DFT results

Q: What does DD-PBE0 on HSE06 geometries give for the vacancy-vacancy pair (Vac_{N}–Vac_{B}) in c-BN (charge +2, spin 1, about C3v symmetry, nucleus: B with 4 N at 1.56 to 1.57 Å, 2.9 Å from the atom with the most spin, mean of 6 alike)?
A: The isotropic hyperfine parameter a for ¹¹B is -0.95 MHz, the b(¹¹B) (A∥ = a + 2b) is 0.36 MHz, the CQ(¹¹B) is -0.09 MHz and the Voronoi spin population of the atom is -0.002 electrons.

Task: estimate the DD-PBE0 on HSE06 geometries result for the N-B pair (N_{O}–B_{Si}) in α-quartz SiO2 (P3221) (charge 0, spin 1, about C1 symmetry, nucleus: B with 3 O at 1.42 to 1.43 Å and 1 N at 1.63 Å, part of the defect, 1.63 Å from the atom with the most spin) (remark: the ground state is unsure; HSE06, which gave the structure, may spread the hole too far).
Answer: isotropic hyperfine parameter a for ¹¹B -12.7 MHz, b(¹¹B) (A∥ = a + 2b) 2.71 MHz, CQ(¹¹B) 1.52 MHz and Voronoi spin population of the atom -0.017 electrons

Task: estimate the hybrid DFT (HSE06) result for the C-B pair (C_{N}–B_{Si}) in beta-Si3N4 (P63/m) (charge -1, spin 1/2, on the N site with 3 Si at a mean 1.73 Å, about Cs symmetry, nucleus: B with 3 N at 1.62 Å and 1 C at 1.64 Å, part of the defect, 1.64 Å from the atom with the most spin) (remark: in a test radical the isotropic part was over 25% off the all-electron value).
Answer: isotropic hyperfine parameter a for ¹¹B -24.7 MHz and b(¹¹B) (A∥ = a + 2b) 1.45 MHz

Task: estimate the PBEsol on HSE06 geometries result for the H-B pair (H_{i}–B_{Si}) in sinoite (Si2N2O) (charge -1, spin 1/2, about C1 symmetry, nucleus: B with 1 O at 1.48 Å and 3 N at 1.59 to 1.61 Å, part of the defect, 2.97 Å from the atom with the most spin) (remark: this charge is never the stable one).
Answer: isotropic hyperfine parameter a for ¹¹B -0.33 MHz, b(¹¹B) (A∥ = a + 2b) 0.84 MHz, CQ(¹¹B) 0.26 MHz and Voronoi spin population of the atom 0.001 electrons